Relaxed structures from a DFT study of Sb on Ge's site next to interstitial F in Ge (Fd-3m); at the measured lattice

They can include metastable forms, forms that only their symmetry keeps from distorting, and reference structures, such as a clean host or a free molecule. Many lattices were held, and may come from another functional. Learned potentials proposed many of the starting structures, and made any amorphous part.

A supercell with the defect (1 F, 215 Ge and 1 Sb atoms), relaxed in r2SCAN:
217
Lattice="-16.9712 0.0001 0 -0.0001 16.9732 0 0 0 -16.9735" pbc="T T T"
Ge -16.262 0.704 -16.265
Ge -10.611 0.703 -16.262
Ge -4.954 0.702 -16.263
Ge -13.435 3.534 -16.264
Ge -7.795 3.52 -16.262
Ge -2.125 3.519 -16.258
Ge -16.257 6.371 -16.273
Ge -10.613 6.361 -16.263
Ge -13.43 9.197 -16.257
Ge -7.795 9.19 -16.258
Ge -16.251 12.036 -16.265
Ge -10.61 12.025 -16.265
Ge -4.944 12.03 -16.273
Ge -13.428 14.859 -16.264
Ge -7.781 14.852 -16.265
Ge -2.119 14.857 -16.257
Ge -5.022 6.292 -16.194
Ge -2.022 9.294 -16.134
Ge -12.021 2.122 -14.85
Ge -6.366 2.118 -14.85
Ge -9.197 4.949 -14.85
Ge -14.85 4.952 -14.854
Ge -12.02 13.44 -14.85
Ge -6.363 13.437 -14.854
Ge -14.847 16.267 -14.85
Ge -9.193 16.266 -14.85
Ge -0.704 2.114 -14.844
Ge -3.533 4.926 -14.828
Ge -12.019 7.781 -14.847
Ge -6.388 7.781 -14.828
Ge -0.676 7.765 -14.805
Ge -14.842 10.621 -14.85
Ge -9.2 10.612 -14.844
Ge -3.55 10.64 -14.805
Ge -0.694 13.445 -14.85
Ge -3.534 16.269 -14.847
Ge -13.436 0.707 -13.435
Ge -7.782 0.704 -13.434
Ge -2.122 0.703 -13.43
Ge -16.263 3.535 -13.436
Ge -10.61 3.533 -13.434
Ge -4.954 3.519 -13.421
Ge -13.435 6.363 -13.435
Ge -7.795 6.361 -13.421
Ge -2.125 6.357 -13.421
Ge -16.24 9.199 -13.417
Ge -10.611 9.193 -13.43
Ge -4.958 9.19 -13.421
Ge -13.431 12.024 -13.431
Ge -7.78 12.024 -13.436
Ge -2.116 12.047 -13.417
Ge -16.263 14.856 -13.431
Ge -10.608 14.851 -13.435
Ge -4.952 14.852 -13.435
Ge -14.847 2.122 -12.023
Ge -9.193 2.121 -12.022
Ge -3.534 2.112 -12.013
Ge -12.021 4.949 -12.023
Ge -6.366 4.949 -12.019
Ge -0.704 4.943 -12.015
Ge -14.836 7.779 -12.011
Ge -9.203 7.781 -12.013
Ge -3.535 7.78 -12.012
Ge -12.019 10.612 -12.02
Ge -6.371 10.612 -12.015
Ge -0.704 10.612 -12.018
Ge -14.847 13.44 -12.022
Ge -9.193 13.44 -12.023
Ge -3.536 13.451 -12.011
Ge -12.021 16.267 -12.023
Ge -6.366 16.266 -12.023
Ge -0.704 16.268 -12.019
Ge -16.262 0.706 -10.607
Ge -10.608 0.706 -10.607
Ge -4.954 0.703 -10.604
Ge -13.436 3.534 -10.608
Ge -7.782 3.533 -10.606
Ge -2.122 3.528 -10.605
Ge -16.262 6.364 -10.605
Ge -10.611 6.361 -10.604
Ge -4.954 6.361 -10.603
Ge -13.428 9.196 -10.602
Ge -7.786 9.193 -10.604
Ge -2.12 9.196 -10.603
Ge -16.262 12.025 -10.605
Ge -10.608 12.025 -10.608
Ge -4.951 12.025 -10.605
Ge -13.436 14.852 -10.607
Ge -7.781 14.851 -10.608
Ge -2.12 14.859 -10.602
Ge -12.021 2.122 -9.194
Ge -6.365 2.122 -9.194
Ge -0.703 2.118 -9.196
Ge -14.847 4.949 -9.195
Ge -9.193 4.949 -9.194
Ge -3.534 4.946 -9.196
Ge -12.018 7.779 -9.197
Ge -6.369 7.781 -9.196
Ge -0.703 7.78 -9.193
Ge -14.844 10.61 -9.196
Ge -9.196 10.612 -9.196
Ge -3.535 10.612 -9.193
Ge -12.021 13.439 -9.194
Ge -6.366 13.44 -9.195
Ge -0.705 13.443 -9.196
Ge -14.848 16.266 -9.194
Ge -9.193 16.267 -9.195
Ge -3.536 16.27 -9.197
Ge -13.436 0.705 -7.779
Ge -7.781 0.707 -7.779
Ge -2.12 0.701 -7.787
Ge -16.263 3.529 -7.784
Ge -10.608 3.534 -7.779
Ge -4.952 3.534 -7.78
Ge -13.428 6.363 -7.787
Ge -7.781 6.363 -7.78
Ge -2.119 6.356 -7.785
Ge -16.255 9.193 -7.783
Ge -10.613 9.196 -7.787
Ge -4.959 9.197 -7.784
Ge -13.437 12.024 -7.778
Ge -7.785 12.024 -7.784
Ge -2.122 12.031 -7.783
Ge -16.263 14.85 -7.778
Ge -10.609 14.851 -7.779
Ge -4.952 14.859 -7.787
Ge -14.847 2.121 -6.367
Ge -9.193 2.122 -6.367
Ge -3.536 2.11 -6.379
Ge -12.02 4.949 -6.368
Ge -0.694 4.949 -6.373
Ge -6.362 4.953 -6.365
Ge -14.838 7.774 -6.377
Ge -9.204 7.779 -6.379
Ge -3.532 7.783 -6.386
Ge -12.019 10.61 -6.371
Ge -6.366 10.621 -6.373
Ge -0.704 10.612 -6.382
Ge -14.852 13.435 -6.363
Ge -9.193 13.44 -6.367
Ge -3.541 13.449 -6.377
Ge -12.021 16.266 -6.367
Ge -6.366 16.267 -6.368
Ge -0.705 16.268 -6.371
Ge -16.262 0.703 -4.953
Ge -10.608 0.706 -4.953
Ge -4.951 0.704 -4.953
Ge -13.431 3.529 -4.952
Ge -7.78 3.535 -4.952
Ge -2.116 3.516 -4.975
Ge -16.251 6.364 -4.963
Ge -10.61 6.364 -4.952
Ge -4.943 6.372 -4.958
Ge -13.432 9.193 -4.959
Ge -7.799 9.199 -4.975
Ge -2.121 9.194 -4.979
Ge -10.611 12.025 -4.953
Ge -4.951 12.036 -4.963
Ge -13.437 14.85 -4.952
Ge -7.785 14.856 -4.952
Ge -2.122 14.855 -4.959
Ge -16.268 12.019 -4.946
Ge -3.55 4.904 -3.567
Ge -6.411 7.765 -3.567
Ge -0.685 7.8 -3.558
Ge -3.515 10.631 -3.558
Ge -12.019 2.118 -3.54
Ge -6.371 2.114 -3.54
Ge -0.703 2.117 -3.54
Ge -14.842 4.949 -3.549
Ge -9.2 4.944 -3.54
Ge -12.022 7.78 -3.54
Ge -14.833 10.612 -3.539
Ge -9.198 10.612 -3.54
Ge -12.019 13.443 -3.538
Ge -6.366 13.445 -3.549
Ge -0.704 13.454 -3.539
Ge -14.844 16.268 -3.538
Ge -9.196 16.269 -3.54
Ge -3.535 16.266 -3.54
Ge -2.022 6.233 -2.221
Ge -5.082 9.294 -2.221
Ge -13.428 0.701 -2.124
Ge -7.786 0.703 -2.121
Ge -2.119 0.701 -2.124
Ge -16.24 3.516 -2.127
Ge -10.611 3.528 -2.121
Ge -4.958 3.519 -2.118
Ge -13.43 6.356 -2.125
Ge -7.795 6.357 -2.118
F -2.166 9.149 -2.078
Ge -16.236 9.194 -2.122
Ge -10.613 9.196 -2.124
Ge -13.432 12.031 -2.121
Ge -7.799 12.047 -2.127
Ge -2.121 12.051 -2.122
Ge -16.256 14.855 -2.121
Ge -10.613 14.859 -2.124
Ge -4.959 14.857 -2.125
Ge -14.836 2.11 -0.707
Ge -9.203 2.112 -0.708
Ge -3.535 2.111 -0.708
Ge -12.019 4.946 -0.709
Ge -6.388 4.927 -0.709
Ge -0.676 4.904 -0.693
Ge -14.829 7.783 -0.711
Ge -9.204 7.78 -0.707
Sb -3.502 7.813 -0.741
Ge -12.022 10.612 -0.708
Ge -6.411 10.64 -0.693
Ge -0.685 10.631 -0.727
Ge -14.838 13.449 -0.702
Ge -9.205 13.451 -0.707
Ge -3.532 13.458 -0.711
Ge -12.018 16.27 -0.707
Ge -6.369 16.268 -0.709
Ge -0.703 16.266 -0.708
